Q: What does r²SCAN+rVV10 give for C36H30As2N2O4Pd (No. 2)?
A: The avg. Bader charge (N) is 0.47 e, the avg. Bader charge (H) is 0.07 e, the avg. Bader charge (Pd) is 0.38 e, the avg. Bader charge (C) is -0.09 e, the avg. Bader charge (As) is 1.04 e and the avg. Bader charge (O) is -0.55 e.

Task: estimate the DFT (r2SCAN) result for NiRbH3 (No. 194).
Answer: avg. Bader charge (Rb) 0.80 e, avg. Bader charge (Ni) 0.41 e and avg. Bader charge (H) -0.40 e

Task: estimate the r²SCAN+rVV10 result for IrPt5Se12 (No. 12).
Answer: avg. Bader charge (Pt) 0.15 e, avg. Bader charge (Ir) 0.26 e and avg. Bader charge (Se) -0.09 e

Task: estimate the DFT (r2SCAN) result for L12 PtFe3 (No. 221).
Answer: avg. Bader charge (Fe) 0.44 e and avg. Bader charge (Pt) -1.32 e

Task: estimate the DFT (r2SCAN) result for SnCa (No. 63).
Answer: avg. Bader charge (Ca) 1.36 e and avg. Bader charge (Sn) -1.36 e

Task: estimate the r²SCAN+rVV10 result for W2MoTe4Se2 (P-6m2).
Answer: avg. Bader charge (W) 0.70 e, avg. Bader charge (Mo) 1.11 e, avg. Bader charge (Te) -0.34 e and avg. Bader charge (Se) -0.57 e

Q: What does DFT (r2SCAN) give for Pt5LaGe2 (No. 71)?
A: The avg. Bader charge (La) is 1.72 e, the avg. Bader charge (Pt) is -0.57 e and the avg. Bader charge (Ge) is 0.56 e.

Q: What does DFT (r2SCAN) give for AgAuZn6 (P-6m2)?
A: The avg. Bader charge (Ag) is -0.40 e, the avg. Bader charge (Au) is -0.89 e and the avg. Bader charge (Zn) is 0.22 e.

Task: estimate the r²SCAN+rVV10 result for BaTeSe3 (No. 14).
Answer: avg. Bader charge (Ba) 1.46 e, avg. Bader charge (Te) 0.63 e and avg. Bader charge (Se) -0.70 e

Task: estimate the DFT (r2SCAN) result for ScLaSrO4 (No. 107).
Answer: avg. Bader charge (Sr) 1.58 e, avg. Bader charge (La) 2.10 e, avg. Bader charge (Sc) 2.04 e and avg. Bader charge (O) -1.43 e

Q: What does DFT (r2SCAN) give for InTi4Ge7 (No. 119)?
A: The avg. Bader charge (Ti) is 1.28 e, the avg. Bader charge (In) is 0.04 e and the avg. Bader charge (Ge) is -0.74 e.

Task: estimate the DFT (r2SCAN) result for Sc4NiBi2 (I4/mcm).
Answer: avg. Bader charge (Sc) 1.42 e, avg. Bader charge (Ni) -2.36 e and avg. Bader charge (Bi) -1.66 e

Task: estimate the DFT (r2SCAN) result for Pb2BaAtF5 (No. 129).
Answer: avg. Bader charge (Ba) 1.75 e, avg. Bader charge (Pb) 1.45 e, avg. Bader charge (At) -0.61 e and avg. Bader charge (F) -0.81 e

Task: estimate the DFT (r2SCAN) result for Zn10Mg2Y (No. 69).
Answer: avg. Bader charge (Y) 1.59 e, avg. Bader charge (Mg) 1.50 e and avg. Bader charge (Zn) -0.46 e

Task: estimate the DFT (r2SCAN) result for Sn5Mg2 (No. 59).
Answer: avg. Bader charge (Mg) 1.49 e and avg. Bader charge (Sn) -0.59 e

Task: estimate the DFT (r2SCAN) result for Zn7Cu5Sr (No. 44).
Answer: avg. Bader charge (Sr) 1.33 e, avg. Bader charge (Cu) -0.27 e and avg. Bader charge (Zn) 0.00 e